Compound  Case  Theory  Remark  Result
GaP (F-43m) with Te replacing 3.12% of the P atoms (7.7×10²⁰ cm⁻³)  neutral dopants arranged periodically, fixed undoped r2SCAN cell, without spin-orbit interaction  r²SCAN  not checked against measurements  energy of the conduction valley at L relative to the band edge (undoped host) 0.184 eV; change on doping in the energy of the conduction valley at L relative to the band edge 0.034 eV; energy of the conduction valley at Γ relative to the band edge (undoped host) 0.486 eV; change on doping in the energy of the conduction valley at Γ relative to the band edge 0.032 eV
GaSb (F-43m) with Si replacing 1.56% of the Sb atoms (2.7×10²⁰ cm⁻³)  ordered doping with neutral centers, lattice parameters constrained to undoped r2SCAN+rVV10 values, excluding spin-orbit coupling  LAK on r2SCAN geometries  not checked against measurements  energy of the conduction valley at L relative to the band edge (undoped host) 0.129 eV; change on doping in the energy of the conduction valley at L relative to the band edge -0.002 eV; energy of the conduction valley at 0.81 of the way from Γ to X relative to the band edge (undoped host) 0.464 eV; change on doping in the energy of the conduction valley at 0.81 of the way from Γ to X relative to the band edge -0.003 eV
AlSb (F-43m) with Ge on 3.12% of the Al sites (5.4×10²⁰ cm⁻³)  periodic array of neutral dopants, at the undoped r2SCAN+rVV10 lattice, no spin-orbit coupling  TASK on r2SCAN geometries  not checked against measurements  energy of the conduction valley at L relative to the band edge (undoped host) 0.373 eV; energy of the conduction valley at Γ relative to the band edge (undoped host) 0.956 eV; change on doping in the energy of the conduction valley at Γ relative to the band edge -0.101 eV
GaSb (F-43m) with In on 3.12% of the Ga sites (5.5×10²⁰ cm⁻³)  periodic array of neutral dopants, at the undoped r2SCAN+rVV10 lattice, no spin-orbit coupling  TASK on r2SCAN geometries  not checked against measurements  energy of the conduction valley at L relative to the band edge (undoped host) 0.225 eV; change on doping in the energy of the conduction valley at L relative to the band edge -0.013 eV; energy of the conduction valley at 0.81 of the way from Γ to X relative to the band edge (undoped host) 0.684 eV; change on doping in the energy of the conduction valley at 0.81 of the way from Γ to X relative to the band edge -0.024 eV
SiGe (F-43m) with Be replacing 1.56% of the Ge atoms (3.7×10²⁰ cm⁻³)  chemically ordered alloy, periodic neutral impurities, r2SCAN lattice of the undoped host, spin-orbit coupling neglected  LAK on r2SCAN geometries  not checked against measurements  energy of the conduction valley at L relative to the band edge (undoped host) 0.451 eV; change on doping in the energy of the conduction valley at L relative to the band edge -0.005 eV
SiGe (F-43m) with Be replacing 3.12% of the Ge atoms (7.3×10²⁰ cm⁻³)  chemically ordered alloy, periodic neutral impurities, r2SCAN lattice of the undoped host, spin-orbit coupling neglected  LAK on r2SCAN geometries  not checked against measurements  energy of the conduction valley at L relative to the band edge (undoped host) 0.451 eV; change on doping in the energy of the conduction valley at L relative to the band edge 0.012 eV
SiGe (F-43m) with Zn on 3.12% of the Ge sites (7.3×10²⁰ cm⁻³)  ordered alloy, periodic array of neutral dopants, at the undoped r2SCAN lattice, no spin-orbit coupling  HSE06 on r2SCAN geometries  not checked against measurements  energy of the conduction valley at L relative to the band edge (undoped host) 0.427 eV; change on doping in the energy of the conduction valley at L relative to the band edge 0.015 eV
ZnTe (F-43m) with Sb replacing 1.56% of the Te atoms (2.8×10²⁰ cm⁻³)  ordered doping with neutral centers, lattice parameters constrained to undoped r2SCAN+rVV10 values, excluding spin-orbit coupling  r²SCAN  not checked against measurements  energy of the conduction valley at L relative to the band edge (undoped host) 0.355 eV; change on doping in the energy of the conduction valley at L relative to the band edge -0.007 eV